Calculated properties

Ta4SiC2As [P-6m2] by r2SCAN meta-GGA → calculated density 12.64 g/cm^3, mean NN distance 2.323 Å, unit cell dimension a 3.289 Å, c lattice constant 11.93 Å, average distance from the Ta site to its 3 nearest neighbors 2.218 Å
Ga3AlAs2P2 [Pmm2] by r2SCAN meta-GGA → calculated density 4.321 g/cm^3, mean NN distance 2.395 Å, unit cell dimension a 3.936 Å, b-axis lattice constant 3.936 Å, c lattice constant 11.11 Å, average distance from the P site to its 4 nearest neighbors 2.382 Å
Fr2Ga2Bi2O [C2/m] by HSE06 hybrid DFT → calculated density 7.148 g/cm^3, mean NN distance 2.592 Å, unit cell dimension a 13.20 Å, b-axis lattice constant 4.593 Å, c lattice constant 9.152 Å, β angle of the conventional unit cell 121.4 deg
tin telluride [Pnma] by r2SCAN meta-GGA → calculated density 6.187 g/cm^3, mean NN distance 2.972 Å, unit cell dimension a 9.021 Å, b-axis lattice constant 4.420 Å, c lattice constant 6.632 Å, average distance from the Sn site to its 8 nearest neighbors 3.449 Å [measured: SnTe (Fm-3m): density 6.45 g/cm³ (298 K)]